First-principles data

Formula	Space group	Case	Method	Remark	Result	measured
monoclinic MnFe2	C2/m, monoclinic	+0.75% biaxial strain parallel to (001)	DFT (PBEsol)	-	electronic DOS in a window of about ±0.4 eV centered on the Fermi energy 1.170 states/eV per atom; largest on-site spin moment 1.490 Bohr magnetons; mean in-plane stress (negative in compression) 3.891 GPa	-
tetragonal TiSn2	I4/mcm, tetragonal	-	DFT (PBEsol)	doubtful	c lattice constant 5.411 Å	-
YInZr2N4	Cmmm	-	DFT (PBEsol)	-	electronic DOS in a window of about ±0.2 eV centered on the Fermi energy 0.234 states/eV per atom	-
monoclinic Ti4B3C	Pm, monoclinic	+2.4% (001) biaxial strain, out-of-plane dimension fixed	PET-OMAD-S (machine-learned potential)	-	elastic strain energy 18.04 meV atom⁻¹; mean in-plane stress (negative in compression) 11.47 GPa	-
orthorhombic silica (SiO2)	Ima2, orthorhombic	+2.25% biaxial strain parallel to (100)	r2SCAN meta-GGA	-	me* 0.62 m0	SiO2 (amorphous): electron mass = 0.5 m_e (film, tunnelling effective mass, thermally grown thin oxide, Fowler-Nordheim tunnelling)
BaMg2P2	P-3m1	-	PET-OMat-S+D3(BJ) (machine-learned potential)	-	V/N 24 Å³ per atom	-
TiNi2In	Fm-3m	+1.5% biaxial strain in the (001) plane	MACE-MPA-0 (machine-learned potential)	-	V/N 14 Å³ per atom	-
trigonal BaSr2Ti3O9	P-3m1, trigonal	-	DFT (PBEsol)	-	formation energy per atom -3.3 eV/atom	-
monoclinic Sc4InN5	C2/m, monoclinic	+1% uniaxial strain parallel to [100]	DFT (PBEsol)	-	distance from scandium to the furthest atom in its first coordination sphere 2.268 Å; mean strain normal to the load axis -0.198 %	-
monoclinic CdHg2S3	Cm, monoclinic	-2% biaxial strain parallel to (100)	DFT (PBEsol)	-	V/N 25 Å³ per atom	-
tetragonal PZT 50/50 (Pb2ZrTiO6)	P4mm, tetragonal	-	DFT (PBE)	-	me* 0.86 m0	-
orthorhombic HfZrNb2N4	Pmmm, orthorhombic	-	MACE-MPA-0 (machine-learned potential)	-	lowest q = 0 optical phonon frequency ν_opt (minus sign if imaginary) -61.30 cm^-1	-